Simulation summary

Q: What does Boltzmann equation in r2SCAN, with In's mass set to 45 give for Ba3In2O6 (space group I4/mmm) (temperature: 300, grain: 20, mass of: In, mass: 45.0)?
A: The off-diagonal share of the phonon thermal conductivity at 300 K from r2SCAN Boltzmann transport with one atomic species assigned a different mass is 14.55 %, the 4-phonon to total scattering rate ratio τ_4ph⁻¹/τ_tot⁻¹ for heat-carrying modes with one element's mass rescaled (phonon BTE, r2SCAN, 300 K) is 17.9 %, the κ-weighted median phonon MFP at 300 K with mass substitution on one element (Boltzmann transport, r2SCAN meta-GGA) is 3.1 nm, the κ_ph,a (300 K, r2SCAN BTE, modified mass for one atomic species) is 3.23 W/m·K, the κ_L along b at 300 K (r2SCAN, phonon BTE, modified mass for one element) is 3.23 W/m·K and the κ_L along c at 300 K (r2SCAN BTE, mass of one atomic species changed) is 1.76 W/m·K.

Task: estimate the DFT (PBEsol) result for NiZnSb (space group #216).
Answer: net spin moment 0.00 μB per atom

Q: What does r2SCAN, Reuss's bound at 300 K give for B27 titanium monosilicide?
A: The r2SCAN Reuss-averaged bulk modulus at 300 K is 148.1 GPa.

Q: What does PBEsol+U, on the structure from r2SCAN, of the electrons alone, at long wavelengths give for Li2MnSnSe4 (space group Pc)?
A: The refractive index is 2.402 and the linear birefringence is 0.072.

Task: estimate the Eliashberg theory (on r2SCAN's linear response, with PBEsol's spin-orbit correction) result for ScPtAl (space group #189).
Answer: clean-limit coherence length (r2SCAN, with any SOC correction) 232 nm, λ_ep⟨(ħω)²⟩ in r²SCAN, including any correction for spin–orbit coupling 198 meV² and logarithmic moment ω_log of the Eliashberg spectral function at the r2SCAN level, after any spin-orbit correction 12.5 meV

Q: What does r2SCAN+rVV10 give for Cs2PtTe2 (space group #71)?
A: The density ρ is 6.35 g/cm³, the formation energy with respect to competing phases is -49 meV/atom and the cohesive energy E_c is 3.52 eV per atom.

Q: What does r2SCAN meta-GGA give for Rb4Au7Sn2 (space group #166)?
A: The width of the photon-energy range with indefinite permittivity is 0.00 eV, the chroma is 12, the lightness in CIE L*a*b* colour space is 68, the CIELAB a* is -2, the b* value is -12 and the lowest plasma energy E_p over electric-field directions is 2.14 eV.

Q: What does r2SCAN meta-GGA give for Ba5Rh6O18 (space group Im-3)?
A: The calculated energy band gap is 0.00 eV.

Task: estimate the r2SCAN meta-GGA result for the (12-32) surface of K2VTe3O12 (space group R-3m).
Answer: specific surface energy 0.76 J/m²

Q: What does r2SCAN meta-GGA give for Tb5As4S (space group #87) (remark: 4f levels left out)?
A: The calculated energy band gap is 0.00 eV.

Task: estimate the r2SCAN meta-GGA result for MgCoZn (space group Imma) (remark: the magnetic order is undecided).
Answer: net spin moment 0.37 μB per atom

Q: What does r2SCAN meta-GGA give for SrPdAl4 (space group #51)?
A: The net spin moment is 0.00 μB per atom.